First-principles data

compound; space group; case; functional; remark; result
TaSi2; P6222; free-standing 1.61 nm thick (10-10) film, 23 atomic layers, both faces Si-terminated and cut 0.66 Å above the next Si layer; PBEsol on rescaled r²SCAN geometries; -; N(E_F) 0.448 states/(eV atom)
vacuum-separated Hf0.5Zr0.5O2 (110) slab containing 8 cation layers and constructed from the monoclinic structure (space group P21/c); -; Hf and Zr in alternate planes, with 3 × (O added as a peroxide) on each face per 38 Å² cell; PBEsol on r²SCAN+rVV10 geometries; not checked against measurements; "surface energy per unit area (mean of both faces, relative to the crystal and free O2 at 0 K) 2.0 J/m2; ΔE vs. bulk m-phase (P21/c) and free O2 at 0 K 581.8 meV per cation; bulk energy of the parent phase with respect to monoclinic P21/c bulk 0.1 meV per cation; ΔE per O added as peroxide (from bare film + O2, ΔE < 0 favourable) 0.398 eV; abs. face-to-face vacuum-level offset 0.46 eV"
Ge(100)-(2×1), with one SH and one H on each dimer, and every SH on the same side of the row; -; etch step (*Ge)2(*GeH)Ge(SH) + HF(g) + H2O(g) → (*Ge)2(*GeH)GeF + H2O(g) + H2S(g) (HF replacing SH, with H2O as the proton's relay), at a site where one Ge atom starts bonded to S at 2.26, Ge at 2.45, Ge at 2.46, Ge at 2.50 Å, 1.28 nm² cell; rev-vdW-DF2//r²SCAN+rVV10; not checked against measurements; "total binding energy of the two co-adsorbed molecules before reaction (negative if bound) -1.03 eV; ΔE (separated reactants → separated products) 0.22 eV; ΔE (separated reactants → separated products, best site) 0.15 eV; ΔE_rxn (separated reactants → adsorbed products, before desorption) -0.08 eV; total desorption energy of both gaseous products 0.30 eV"
monoclinic HfO2; P21/c; Nb on Hf's site next to Sn on Hf's site, in its lowest form at each charge; DD-r²SCAN; "its two charges lie on unlike sites or axes; not checked against measurements"; "E(0/−2) - E_VBM 5.15 eV; linear pressure coefficient of ε(0/-2) − E_VBM 49 meV/GPa; linear pressure coefficient of E_CBM − ε(0/-2) -42 meV/GPa"
α-Al2O3; -; vacancy–C complex (V_O–C_O), net spin 0 μB at charge +2 and 1 μB at charge +1, in a metastable form at charge +1; HSE06; "it has rearranged away from the named sites; a lower electronic state was found; the carrier changes its orbital on the way; such barriers missed their lab check, and real ones can be far lower"; "nonradiative electron capture barrier in the Marcus approximation, charge state +2 before capture 0.49 eV; Marcus activation energy for hole capture by the defect in charge state +1 0.04 eV"
substrate-free film of 6 cation layers cut parallel to (10-10) from a wurtzite-type GaN crystal (P63mc); -; 2×1 cell, bare, doped with 1 In for Ga per 33 Å² cell, dopants in the second cation layer; one-shot HSE06 on r²SCAN+rVV10 orbitals and geometries; the same calculation in r2SCAN+rVV10 missed its lab check; In segregation energy relative to the film center, negative when favorable -0.079 eV per In
a single Nb adatom on monolayer WS2; -; -; transition-state theory on rev-vdW-DF2 with r²SCAN+rVV10's prefactor; "the same calculation in r2SCAN+rVV10 missed its lab check on barriers; a closer site of lower spin may have been missed; the adatom is metastable, as it's lower once it enters or rearranges the surface"; "single-path hopping rate in the most favorable direction at 25 °C 21 s⁻¹; single-path hopping rate in the most favorable direction at 100 °C 4700 s⁻¹; single-path hopping rate in the most favorable direction at 250 °C 2.3e+06 s⁻¹; single-path hopping rate in the most favorable direction at 400 °C 7.2e+07 s⁻¹"
ligand redistribution Si(CH3)2(OCH3)2(g) + Al(CH3)3(g) → Si(CH3)3(OCH3)(g) + Al(CH3O)(CH3)2(g); -; -; ωB97X-D3(BJ); -; "bond length r(Si–O) (reactant 1, reacting bond) 1.65 angstrom; Mayer's bond order for the reacting silicon-oxygen bond in the first-listed reactant 1.15; Hirshfeld charge of Si in the first reactant 0.47 e; reacting Al-C bond distance in reactant 2 1.96 angstrom; Al-C Mayer BO (reacting bond, reactant 2) 1.05; charge on the aluminum centre in the second reactant by Hirshfeld partitioning 0.59 e"
GaN(0001) with H background coverage around the reaction site; -; "reaction NH3(g) + C2H5* → NH2* + C2H6(g) (exchange with a surface group; the molecule's H atom bonds to the surface group's C atom, and the rest of the molecule stays on the surface) at a surface Ga atom, H on three top atoms in four, a neighbouring Ga bears H, 1.05 nm² cell"; rev-vdW-DF2//r²SCAN+rVV10; "not checked against measurements; the barrier may be largely the molecule's release from another site"; "transition-state energy relative to the adsorbed state 1.48 eV; E_TS − E(separated reactants) -0.24 eV; reverse barrier from the adsorbed products 0.35 eV"
InGaZnO4 in a low-density amorphous state at 5.24 g/cm³; -; "O atom (bonded to 1 In, 1 Ga and 1 Zn; 2.84 Å from the defect) at an O vacancy with one H 2.5 Å away (charge -1; as H on metal; the missing O was bonded to 1 In and 2 Zn; the metals nearest to the vacant site are Zn at 1.2 Å, In at 1.9 Å, Zn at 2.8 Å, Ga at 3.1 Å and Ga at 3.4 Å)"; r²SCAN; "such values missed their lab check; a learned potential made the glass; metals trap two of the electrons, and in HSE06 such forms are almost never as stable as charge +1"; "¹⁷O C_Q 4.92 MHz; EFG tensor asymmetry 0.25"
product complex of the vapor-phase ligand redistribution MoBr4 + AlI3 → MoBr3I + AlBrI2; -; triplet; ωB97X-D3(BJ); -; "r_Al–Br (bond formed during the reaction) 2.34 angstrom; Mayer bond order for the aluminum–bromine bond established in the course of the reaction 0.79"
amorphous In-Zn oxide (In:Zn = 2:1); -; O atom (neighbours Zn at 1.99 Å (which has 4 O), In at 2.09 Å (5 O), In at 2.14 Å (5 O), In at 2.21 Å (6 O)), defect-free, quenched sample 6, 1 eV broadening, energy scale calibrated to ZnO's measured peak; r²SCAN with half a core hole; "not checked against measurements; a learned potential made the glass"; "cross section at the 1st of 2 maxima in the O K-edge NEXAFS spectrum 0.91 Mb; σ_peak (O K-edge, 2nd of 2 peaks) 1.17 Mb"
Pt; Fm-3m; substrate-free layer, 0.68 nm thick, parallel to the (111) plane, 3 atomic layers, with 7.5 F atoms/nm² adsorbed in an ordered layer on the top face; GGA-PBEsol; -; density of states at the Fermi energy per conductor atom 1.64 states/(eV atom)
GaAs; -; Ga–Ga complex (Ga_As–Ga_As), charge 0, spin 1, about Cs symmetry, nucleus: Ga with 3 As at 2.44 to 2.52 Å and 1 Ga at 2.56 Å, 2.56 Å from the atom with the most spin, mean of 2 alike; r²SCAN on HSE06 geometries; the ground state is unsure; Voronoi spin population of the atom 0.027 electrons
hydroxylated (0001) slab of hexagonal La2O3 bearing 10.0 OH per square nanometer of surface; -; "reaction O-H* + O-La(OH)2* → (O)2La(OH)* + H2O (condensation; following O-H* + LaCp3 → O-La(C5H5)2* + CpH and then O-La(C5H5)2* + H2O → O-La(C5H5)(OH)* + CpH and then O-La(C5H5)(OH)* + H2O → O-La(OH)2* + CpH; the grafted La is bonded to one O and two OH of the surface), 1.20 nm² cell"; r²SCAN+rVV10; -; q_Bader of the reacting H atom at the TS 0.61 e
reaction Ir(CH2CHCHCH2)(Cp)* → Ir(CH2CHCCH2)(Cp)* + H* on Ir(111) precovered with 5.6 CO per nm²; -; 1.61 nm² cell; rev-vdW-DF2; "the barrier may be too low, as DFT didn't follow the whole path; the saddle is mainly another motion than the bond's breaking"; "C-H bond length in the transition state (breaking bond) 1.23 angstrom; absolute value of the transition-state imaginary frequency, frozen slab 190 cm-1; q_ads(TS), net Bader charge 0.39 e; ZPE correction to E_a,fwd -0.12 eV"
Mo; Im-3m; O-O pair (interstitial O), 108-site supercell, 2.45 Å apart, sharing no host neighbours, each O beside 4 Mo; RPBE on rescaled r²SCAN geometries; "not checked against measurements; the interaction reaches far, so further shells and periodic images may matter"; E_bind (> 0 attractive, < 0 repulsive) 0.932 eV
Ga2O3 in the amorphous state; -; "Ga atom (neighbours O at 1.79, 1.83, 1.86 and 1.94 Å; nearest metal Ga at 2.89 Å; 1.94 Å from the defect) at an O vacancy (charge +2; the missing O was bonded to 3 Ga; nearest metals Ga at 1.9 Å, Ga at 2.1 Å, Ga at 2.4 Å, Ga at 3.5 Å and Ga at 3.5 Å)"; r²SCAN; "not checked against measurements; a learned potential made the glass; without the cell's charged background, about 0.2 eV higher per unit of positive charge; with the core hole its sign may differ"; "ΔE_B(Ga 1s, initial state) with respect to the pristine-film Ga average -0.03 eV; defect-induced initial-state shift in the Ga 1s binding energy of the same atom 0.66 eV"
4H-SiC; -; vacancy–O complex (V_C–O_C), on the hexagonal site of C and the quasi-cubic site of C, net spin 0 μB at charge +2 and 1 μB at charge +1; r²SCAN; such values missed their lab check; PL FWHM (0 K, electron capture, initial charge +2) 0.40 eV
acid hydrolysis of the Ge–O bond in the GeO cluster model Ge(OH)-OGeOH by aqueous H3O⁺; -; 3 further explicit waters, etchant at 1 mol/L, associative path; ωB97M-V/SMD//B3LYP-D4; "this method missed its lab check; the change with temperature is unreliable"; "ΔG‡ at 80 °C (maximum rise in G from the reactants or any prior minimum) 41.4 kJ mol⁻¹; decadic logarithm of the Eyring–Polanyi rate per bond in s⁻¹ at 80 °C with etchant at 1 mol dm⁻³ 6.8; ΔG‡ at 160 °C (maximum rise in G from the reactants or any prior minimum) 58.7 kJ mol⁻¹; decadic logarithm of the Eyring–Polanyi rate per bond in s⁻¹ at 160 °C with etchant at 1 mol dm⁻³ 5.9"
amorphous multicomponent oxide with In, Ga and Zn cations in a mole ratio of 2:1:2; -; "O atom (bonded to 3 In and 1 Zn; 3.00 Å from the defect) at interstitial H (charge +1; as a hydroxyl; nearest metals Zn at 2.5 Å, In at 2.6 Å, In at 2.7 Å, Zn at 2.9 Å and In at 3.1 Å)"; r²SCAN; "not checked against measurements; a learned potential made the glass; without the cell's charged background, about 0.2 eV higher per unit of positive charge; with the core hole its sign may differ"; "ΔE_B(O 1s, initial state) with respect to the pristine-film O average -0.16 eV; defect-induced initial-state shift in the O 1s binding energy of the same atom 0.00 eV"
one Pb atom on a free-standing GaS monolayer missing one S atom from its upper face; -; where it lands from below; r²SCAN+rVV10; this method missed its lab check; z − z_mid, with z_mid the mid-plane of the sheet -4.50 angstrom
freestanding (001)-oriented ZrO2 thin film 6 cation layers thick, cut from the ferroelectric orthorhombic Pca2_1 phase; -; polar axis c, 1×2 cell, with 2 × (OH⁻ added on the positive face and H⁺ added on the negative face), doped with 1 Al for Zr and 1 F for O per 53 Å² cell, dopants in the outermost cation layer at the polarization's negative face; LDA on r²SCAN+rVV10 geometries; "the same calculation in r2SCAN+rVV10 missed its lab check; includes a rearrangement of a face with the dopants in the middle"; ΔE_seg vs. mid-slab site (< 0 if segregation is favored) -1.140 eV per Al
Q³ α-cristobalite SiO2(101) surface (4.9 SiOH nm⁻²); -; band of the O-H stretch of weakly hydrogen-bonded OH bonded to Si (one mode per cell) at the reacting site after the step O-Mo(NMe2)3* → O-MoH(NMe2)2* + MeN=CH2 (earlier: Mo(NMe2)4 binds at O-H and loses NMe2 as HNMe2), 1.6 nm² cell; r²SCAN+rVV10; the product may have lower forms; "mean length of the bonds involved in the stretch 0.985 angstrom; Cartesian interatomic force constant along the bond 37.4 eV/Å²; hydrogen-bond length from H to H 1.87 Å"